First-principles data

When MgCuP (P-62m, No. 189) is calculated with DFT (r2SCAN), the mean Bader charge (Mg) is 1.67 e, the mean Bader charge (Cu) is 0.04 e and the mean Bader charge (P) is -1.71 e.
We ran DFT (r2SCAN) on monoclinic ErNbO4 and found that its mean Bader charge (Er) is 2.27 e, its mean Bader charge (Nb) is 2.81 e and its mean Bader charge (O) is -1.27 e.
When MgTiMo(PO4)3 (R3c, No. 161) is calculated with r2SCAN+U, the mean Bader charge (Mg) is 1.80 e, the mean Bader charge (Ti) is 2.47 e, the mean Bader charge (Mo) is 2.13 e, the mean Bader charge (P) is 3.90 e and the mean Bader charge (O) is -1.51 e.
We ran DFT (r2SCAN) on Al2Se3 (Cc, No. 9) and found that its mean Bader charge (Al) is 2.22 e and its mean Bader charge (Se) is -1.48 e.
When TlNbV2O8 (Pnma, No. 62) is calculated with DFT (r2SCAN), the mean Bader charge (Tl) is 0.87 e, the mean Bader charge (Nb) is 2.96 e, the mean Bader charge (V) is 2.28 e and the mean Bader charge (O) is -1.05 e.
When Zr6RuBi2 (P-62m) is calculated with DFT (r2SCAN), the mean Bader charge (Zr) is 1.00 e, the mean Bader charge (Ru) is -2.58 e and the mean Bader charge (Bi) is -1.69 e.
We ran DFT (r2SCAN) on BaCu9Sn4 (I4/mcm, No. 140) and found that its mean Bader charge (Ba) is 1.23 e, its mean Bader charge (Cu) is -0.15 e and its mean Bader charge (Sn) is 0.03 e.
We ran DFT (r2SCAN) on Sc4SnSbO (Cmcm, No. 63) and found that its mean Bader charge (Sc) is 1.45 e, its mean Bader charge (Sn) is -2.23 e, its mean Bader charge (Sb) is -2.08 e and its mean Bader charge (O) is -1.51 e.